formula	functional	remark	activation barrier relative to the adsorbed reactant [eV]
surface reaction CH3C(CH)OH_ads → CH3C(CH)O_ads + H_ads on single-crystal Ir(211)	optB88-vdW//rev-vdW-DF2	the same calculation in rev-vdW-DF2 missed its lab check; the barrier may be too low, as DFT didn't follow the whole path	0.51